Calculated properties

Calculations on the reaction GaCl(g) → GaCl* (adsorption of a growth species) on clean GaSb(110) surface (slab model with a 1.58 nm² lateral cell) with ωB97M-V//r2SCAN+rVV10 (remark: not checked against measurements) yield an energy of adsorption (negative when energetically favourable) of -1.07 eV.
Calculations on one Ar guest atom on free-standing monolayer 1H-MoS$_2$ with a top-and-bottom pair of V_S (closest possible) with RPBE-D3(0) on r2SCAN+rVV10 geometries (remark: r2SCAN+rVV10 missed its lab check on the few such cases measured) yield an adsorption energy E$_{ads}$ in the physisorbed state (negative when bound) of -0.134 eV.
With r2SCAN+rVV10, we obtain for the reaction As2(g) → As2* (adsorption of a growth species) on clean InAs(110) surface (slab model with a 1.57 nm² lateral cell) (remark: not checked against measurements; includes a rearrangement of the surface) an energy of adsorption (negative when energetically favourable) of -1.26 eV.
Calculations on atomic B on the Si-terminated tetragonal WSi$_2$(112) surface (1.2 B/nm², most stable site) with BEEF-vdW on rescaled rev-vdW-DF2 geometries (remark: the same calculation in rev-vdW-DF2 missed its lab check on pure metals; metastable, as a structure with a displaced host atom lies lower) yield an adsorption energy for BH$_3$(g) + * → B* + 3/2 H$_2$(g) (negative if exothermic) of 0.31 eV.
Calculations on the reaction InCH3(g) → InCH3* (adsorption of a growth species) on clean c(4×4)α-reconstructed GaAs(001) surface (slab model with a 1.28 nm² lateral cell) with rev-vdW-DF2//r2SCAN+rVV10 (remark: not checked against measurements; a bond of the slab itself opens) yield an energy of adsorption (negative when energetically favourable) of -1.81 eV.
With r2SCAN+rVV10 on rescaled rev-vdW-DF2 geometries, we obtain for an adatom of oxygen on the NiAl(100) surface terminated by aluminum atoms (1.5 O/nm², most stable site) (remark: the same calculation in rev-vdW-DF2 missed its lab check on pure metals; the clean slab may be magnetic) an adsorption energy of O relative to H$_2$O(g) − H$_2$(g) (negative = exothermic) of -1.97 eV.
With HSE06-D3(BJ) on r2SCAN+rVV10 geometries, we obtain for one H2S molecule on free-standing graphene with a six-atom hole (one ring) (remark: r2SCAN+rVV10 missed its lab check on the few such cases measured; the molecule can also react with the sheet) an adsorption energy E$_{ads}$ in the physisorbed state (negative when bound) of -0.289 eV.